First-principles data

At the DFT-r2SCAN level, lithium fluoroborate [#152] (remark: signs depend on the cell's orientation) shows an ions' part of the Pockels coefficient (r41) of 0.06 pm/V and an ions' part of the Pockels coefficient (r11) of 0.05 pm/V.

According to r²SCAN+rVV10, BaSr₂Sb₂ [#164] (at 300 K) has a cubic forces at classical thermal displacements percent of harmonic of 20, a four phonon percent of heat carrying phonons scattering of 7 and a tunnelling percent of conductivity of 5.